DFT results

binary-encounter-Bethe (BEB) theory on Hartree-Fock orbitals with an ωB97M-V threshold predicts that gaseous SeHPh (name: hydrido(phenyl)selenium) (remark: not checked against measurements) has an electron-impact ionization rate constant (Maxwellian EEDF, T_e = 2 eV) of 8e-16 m³/s, an electron-impact ionization rate constant (Maxwellian EEDF, T_e = 3 eV) of 5.1e-15 m³/s, an electron-impact ionization rate constant (Maxwellian EEDF, T_e = 5 eV) of 2.8e-14 m³/s and an electron-impact ionization rate constant (Maxwellian EEDF, T_e = 10 eV) of 1.3e-13 m³/s. r2SCAN+rVV10 gives C2H5OH adsorbed on bare Ru(0001) (0.99 intact molecules per nm²) a deformation energy of the substrate of 0.03 eV, a deformation energy of the adsorbate of 0.04 eV, an adsorbate-slab interaction energy, excluding deformation energies of -1.08 eV and a nonlocal vdW term of the adsorption energy of -0.34 eV. transition-state theory on rev-vdW-DF2//r2SCAN+rVV10 gives the reaction O-H* + BCl3 → O-BCl2* + HCl on methylated a-SiO2 representing SiOCH, with surface densities of 2.8 nm⁻² for Si-CH3 and 1.4 nm⁻² for OH (cell footprint 1.45 nm², gas pressure set to 10 Pa) (remark: this method missed its lab check on sticking probabilities; one patch of a glass that a learned potential made; the slab may have a lower form) an Arrhenius activation energy for reaction from the adsorbed state (250 °C) of 0.39 eV, a lg(k/s⁻¹) for the reaction starting from the adsorbed state, 250 °C of 9.3, a log10 k_r (reverse reaction, k_r in s⁻¹) at 250 °C of 2.8 and a log10 of the reaction probability per surface collision at 250 °C of -5.6. transition-state theory on optB88-vdW//r2SCAN+rVV10 (no better than guessing on published processes) gives the initial uptake of tricarbonyl(trimethylenemethane)ruthenium after the inhibitor trimethoxy(propyl)silane (100 Pa; a full layer wherever it stays) on bare Ru(0001) vs. a-TiO2 (4.1 OH/nm²) (precursor supplied at 10 Pa) (remark: r2SCAN+rVV10 missed its lab check on sticking probabilities; first steps on ideal surfaces, not a film's selectivity; one patch of a glass that a learned potential made; this approach missed its lab check on selectivity; uptake on Ru(0001) may be too high; uptake on TiO2 may be too high) a log10[uptake rate on Ru(0001) / uptake rate on TiO2] at 150 °C of 6.6, a log10[uptake rate on Ru(0001) / uptake rate on TiO2] at 250 °C of 5.3 and a log10[uptake rate on Ru(0001) / uptake rate on TiO2] at 350 °C of 4.4. PBEsol predicts that the band of the rock of SiH2 bonded to Cl and Ge (one mode per cell) at the reacting site after the step SiH2Cl2(g) → SiH2Cl* + Cl* (at the two atoms of one dimer (bare Si and bare Ge)) on otherwise hydrogen-saturated 2×1 silicon (001) surface (lateral cell size 2.4 nm²) (remark: not checked against measurements; the product may have lower forms) has an infrared intensity per cell for polarization perpendicular to the surface of 0.0 km/mol. HSE06 predicts that an Ar interstitial defect in orthorhombic tritantalum pentanitride has a shortest Ar–N bond length, q = 0 of 2.63 Å. r²SCAN gives an O atom (bonded to 1 Ga and 3 Zn; to 1 Ga and 2 Zn without the defect; 3.09 Å from the defect) at interstitial H (charge -1; as H on metal; nearest metals Zn at 1.6 Å, Ga at 1.7 Å, Zn at 3.0 Å, Zn at 3.2 Å and Ga at 3.3 Å) in am-InGaZnO4 (remark: such values missed their lab check; a learned potential made the glass; usually not the lowest form at this charge) a ¹⁷O quadrupole coupling constant (C_Q) of 3.46 MHz and an asymmetry η_Q of the quadrupole coupling tensor of 0.68. r2SCAN+rVV10//rev-vdW-DF2 gives BN* → B* + N* on Al/Sc-terminated Al3Sc(111) (remark: not checked against measurements; the surface itself rearranges; an adsorbed atom has sunk below the surface) a reaction energy E_rxn, non-interacting separate adsorbates of 0.67 eV. r²SCAN gives interstitial C at the asymmetric 35.4° grain boundary (1 -4 1)/(-11 -4 5) (Σ27) in bcc Mo (site ranked 14 of 67 from the most stable by a learned potential, 0.79 solute atoms per nm²) (remark: not checked against measurements) an energy change on moving the solute from its most stable site in bulk Mo to this site (negative if bound) of -1.52 eV. ωB97X-D3(BJ) gives gaseous AlMe3(NH3)⁺ (doublet, cation of: amminetrimethylaluminium) a maximum Hirshfeld spin population on a single CH3 ligand of 0.77 and an integrated Hirshfeld spin density on the NH₃ ligand of 0.01. HSE06 + Boltzmann transport with a constant mean free path predicts that hexagonal Pt9Cu3B5 (P-62m, hexagonal) (r2SCAN-optimized geometry) (remark: the same calculation in r2SCAN missed its lab check; the mean Hall coefficient's sign depends on the scattering that is assumed; so anisotropic that a polycrystal's value can lie far from the mean) has an initial slope dρ_H/dB of the ordinary Hall resistivity for B ∥ a at 295 K (negative if electron-like) of -7.48 ×10⁻¹⁰ m³/C, a low-field ordinary Hall coeff. (295 K, B ∥ c, n-type negative) of 9.48 ×10⁻¹⁰ m³/C and an ordinary R_H at 295 K (low-field limit, directional average, negative if electron-like) of -1.82 ×10⁻¹⁰ m³/C. r²SCAN predicts that a Ga atom (bonded to 4 O; 2.45 Å from the defect) at interstitial H (charge +1; as a hydroxyl; nearest metals In at 2.4 Å, Ga at 2.5 Å, Ga at 2.6 Å, Ga at 2.8 Å and Ga at 3.0 Å) in a-InGaZnO (In:Ga:Zn = 1:4:1) (remark: such values missed their lab check; a learned potential made the glass) has a ⁷¹Ga quadrupolar coupling constant C_Q of -10.7 MHz and an asymmetry η_Q of the quadrupole coupling tensor of 0.28. scalar-relativistic ωB97M-V gives an isolated pair of neutral Rb and Tl atoms (lowest electronic state found, relative to the separate atoms) (remark: not checked against measurements) a pair potential V(r) at r = 0.35 Å of 10199.9 eV, a pair potential V(r) at r = 0.4 Å of 7044.6 eV, a pair potential V(r) at r = 0.45 Å of 4958.0 eV, a pair potential V(r) at r = 0.5 Å of 3531.8 eV, a pair potential V(r) at r = 0.6 Å of 1921.5 eV and a pair potential V(r) at r = 0.7 Å of 1129.5 eV. transition-state theory on RPBE gives a single boron atom on the (0001) face of cobalt (remark: the same calculation in r2SCAN+rVV10 missed its lab check on barriers; only a scale, as the barrier is under 3 kT) a site-to-site jump frequency per path along the easiest direction at 250 °C of 4.6e+11 s⁻¹ and a site-to-site jump frequency per path along the easiest direction at 400 °C of 8.8e+11 s⁻¹. PBEsol gives the band of the rock of CH3 bonded to N (mixed with the antisymmetric N-C stretch of CH3 bonded to N; skeletal bend at Hf bonded to N and six O; the 3rd highest in wavenumber of 3 such; one mode per cell) at the reacting site after the step SiMe3(NMe2) → SiMe3* + NMe2* on HfO2(-111) (monoclinic, clean surface) (lateral cell size 1.3 nm²) (remark: such values missed their lab check in r2SCAN+rVV10; the product may have lower forms) a harmonic vibrational wavenumber ν̃ of 1009 cm-1. RPBE-D3//r2SCAN+rVV10 gives atomic H adsorbed on hydroxylated wurtzite ZnO(10-10), with 3.0 terminal OH, 3.0 bridging OH and 3.0 H2O per nm² (adsorbate surface density 0.75 × 10¹⁸ m⁻²) (remark: not checked against measurements; a self-trapped state could be lower; the gap nearly closes, so it's sensitive to the cell and method) a binding energy to the surface (negative if bound) of -2.19 eV and an E_ads (vs. ½ H2) of 0.10 eV. ωB97M-V//ωB97X-D3(BJ) gives the gas-phase dissociative ionization e⁻ + Al(NMe2) → Al⁺ + NMe2 + 2 e⁻ (remark: not checked against measurements) a thermodynamic threshold energy at 0 K of 9.46 eV. PBEsol on HSE06 geometries predicts that a pair made of C incorporated on the O sublattice and a H interstitial defect in beta-gallium sesquioxide (C2/m, monoclinic) (charge 0, spin 1/2, on the O site with 3 Ga at a mean 1.91 Å, about Cs symmetry, nucleus: O with 3 Ga at 1.84 to 1.94 Å, 3.0 Å from the atom with the most spin, mean of 2 alike) (remark: this charge is never the stable one) has an a_iso(¹⁷O) of -6.39 MHz, a ¹⁷O anisotropic hfi parameter (A∥ − a)/2 of -3.08 MHz, a nuclear quadrupole coupling constant of ¹⁷O of 6.64 MHz and a ∫(ρ↑ − ρ↓) dV over the atom's Voronoi cell of 0.018 electrons. optB88-vdW//r2SCAN+rVV10 predicts that ZrCl4 adsorbed on a full inhibitor layer of aniline (bound by aniline → C6H6N* + ½ H2; 2.0 per nm²), less one molecule per cell, on bare tungsten(110) (lateral cell area: 1.48 nm²) (remark: not checked against measurements) has a ΔE_ads for the molecularly adsorbed state (negative = stable) of -3.45 eV. r²SCAN gives NiAl (Pm-3m) (in biaxial tension in (100), equal strains in the plane, free along its normal) (remark: not checked against measurements; in r2SCAN an instability sets in before the peak) a theoretical biaxial strength at the first true-stress peak of 30.8 GPa, a nominal equibiaxial strain at the stress maximum of 24 % and a σ_ideal/M_biaxial of 0.160. transition-state theory on rev-vdW-DF2//r2SCAN+rVV10 gives the reaction SiH4(g) + H* → SiH3* + H2(g) (exchange with a surface group; the molecule's H atom bonds to the surface group's H atom, and the rest of the molecule stays on the surface) at a surface N adatom on H-covered AlN(0001)-2×2 with N adatoms (1.00 nm² cell) (remark: not checked against measurements) a common logarithm of the barrier-crossing frequency per free site, in s⁻¹, from the gas at 1 Torr and 1100 °C of -5.6, a common logarithm of the barrier-crossing frequency per free site, in s⁻¹, from the gas at 1 Torr and 1350 °C of -4.2 and a common logarithm of the barrier-crossing frequency per free site, in s⁻¹, from the gas at 1 Torr and 1600 °C of -3.1. r2SCAN+rVV10 predicts that wurtzite-structure GaN with 16.7% of its cation sites occupied by La (σ = 0, monodomain, single SQS configuration, Ga40La8N48) (remark: not checked against measurements) has an e33 of 0.91 C m⁻², an e31 of -0.52 C m⁻², an e15 of -0.47 C m⁻² and a piezoelectric modulus e31,f of a laterally clamped film of -0.85 C m⁻². transition-state theory on optB88-vdW//r2SCAN+rVV10 gives the reaction O-H* + Hf(MeCp)2Me(OMe) → O-Hf(MeCp)2(OMe)* + CH4 (Hf(MeCp)2Me(OMe) = methoxo(methyl)bis(methylcyclopentadienyl)hafnium) on a-Al2O3 with a surface OH coverage of 7.2 per nm² (cell footprint 2.22 nm², gas pressure set to 10 Pa) (remark: r2SCAN+rVV10 missed its lab check on sticking probabilities; includes a rearrangement of the surface; one patch of a glass that a learned potential made; the slab has a lower form) an Arrhenius activation energy for reaction from the adsorbed state (250 °C) of 0.53 eV and a lg(k/s⁻¹) for the reaction starting from the adsorbed state, 250 °C of 8.1. r2SCAN ΔSCF predicts that a Zn atom (with a share of the trapped electrons; neighbours O at 2.00, 2.01 and 2.28 Å; nearest metal Zn at 2.59 Å; 1.69 Å from the defect) at an O vacancy (charge 0; the missing O was bonded to 1 In and 3 Zn; nearest metals Zn at 1.7 Å, Zn at 1.9 Å, In at 2.2 Å, Zn at 2.4 Å and Zn at 3.1 Å) in amorphous In-Zn oxide (In:Zn = 1:3) (remark: not checked against measurements; a learned potential made the glass; it may ionize in a larger cell) has a Zn 2p core-level shift (CLS) from the mean Zn binding energy in the pristine film of -0.05 eV. r²SCAN predicts that an O atom (bonded to 3 In and 1 Zn; to 4 In without the defect; 2.19 Å from the defect) at an O vacancy (charge +2; the missing O was bonded to 1 In and 3 Zn; nearest metals Zn at 2.0 Å, Zn at 2.2 Å, In at 2.4 Å, Zn at 2.7 Å and Zn at 3.3 Å) in amorphous ternary oxide containing indium and zinc in a mole ratio of 1 to 2 (remark: not checked against measurements; a learned potential made the glass; includes a lasting rearrangement of the glass; without the cell's charged background, about 0.2 eV higher per unit of positive charge; with the core hole its sign may differ) has an O 1s binding energy shift without final-state effects, relative to the O average in the defect-free film of 0.09 eV and an initial-state O 1s core-level shift (CLS) from the same atom's binding energy in the pristine structure of -0.06 eV. ωB97M-V//ωB97X-D3(BJ) predicts that the Br⁻ + Pd channel in DEA to gaseous PdBr (remark: not checked against measurements) has a thermodynamic threshold energy at 0 K of -0.96 eV. rev-vdW-DF2 gives the CH2CCHC* → CH2C* + CHC* step on the Si-terminated PtSi(011) surface, indexed with b < a < c (remark: not checked against measurements; the surface itself rearranges) a reaction energy E_rxn, non-interacting separate adsorbates of 0.94 eV. HSE06 predicts that wurtzite AlN co-doped with Zn (8.33% of cation sites) and Ti (8.33% of cation sites) (σ = 0, monodomain, single SQS configuration, Al40Zn4Ti4N48) (remark: not checked against measurements) has a stiffness tensor element c11 of 373 GPa, a stiffness tensor element c12 of 144 GPa, a stiffness tensor element c13 of 117 GPa, a stiffness tensor element c33 of 328 GPa and a stiffness tensor element c44 of 111 GPa. harmonic transition-state theory on RPBE//rev-vdW-DF2 predicts that the reaction TiNCl* + H* → TiN* + HCl* on N/Ti-terminated TiN(100) (remark: freeing the products takes more than this barrier; a lower minimum lies just before the saddle; only an estimate, as no saddle converged; a reactant or product has no intact minimum) has a common logarithm of the rate constant of the forward reaction in s⁻¹ per site, at 200 °C and unit coverages of -8.8, a common logarithm of the rate constant of the forward reaction in s⁻¹ per site, at 300 °C and unit coverages of -4.8 and a common logarithm of the rate constant of the forward reaction in s⁻¹ per site, at 400 °C and unit coverages of -2.0. scalar-relativistic r2SCAN predicts that an isolated neutral Kr–Lu atom pair (lowest potential curve found, separated-atom asymptote set to zero) (remark: not checked against measurements) has a pair potential V(r) at r = 2.4 Å of 1.382 eV, a pair potential V(r) at r = 2.6 Å of 0.745 eV, a pair potential V(r) at r = 2.8 Å of 0.410 eV, a pair potential V(r) at r = 3 Å of 0.230 eV, a pair potential V(r) at r = 3.25 Å of 0.111 eV and a pair potential V(r) at r = 3.5 Å of 0.049 eV. rev-vdW-DF2 predicts that Br atom transfer from adsorbed SiHBr2 to the Si-terminated (112) surface of tetragonal WSi2, leaving SiHBr* (remark: this method missed its lab check; no saddle, as the path falls straight to the products; the top lies below the separated reactants or products) has a barrier along the proposed path, relative to the adsorbed reactant of -0.08 eV. PBE0-D3(BJ) gives gaseous Si(OMe)3(StBu) a Si-O bond length (central atom to ligand) of 1.627 Å, a Si-S bond length (central atom to ligand) of 2.113 Å, an intrinsic atomic orbital (IAO) charge of the central Si atom of 1.57 e and a Q_Bader of the central Si of 3.15 e.